Calculated properties

Q: What does HSE06, with r2SCAN's spin-orbit correction give for GeAs4Se8 in No. 216?
A: The computed absorber energy bandgap (Eg) in the photodiode is 0.86 eV.

Q: What does HSE06, with r2SCAN's spin-orbit correction give for chernovite (YAsO4) (wavelength: 193, thickness: 1000, diameter: 30, bias: 2, gap: HSE06, bands: semilocal)?
A: The computed absorber energy bandgap (Eg) in the photodiode is 6.11 eV.

Q: What does HSE06, with r2SCAN's spin-orbit correction give for PbGa2O5 in C2/c (wavelength: 355, thickness: 2000, diameter: 80, bias: 5, gap: HSE06, bands: hse06)?
A: The computed absorber energy bandgap (Eg) in the photodiode is 2.41 eV.

Task: estimate the HSE06, with r2SCAN's spin-orbit correction result for In2Al3BiSb4 in No. 160 (wavelength: 980, thickness: 1000, diameter: 20, bias: 1, gap: HSE06, bands: hse06).
Answer: computed absorber energy bandgap (Eg) in the photodiode 0.78 eV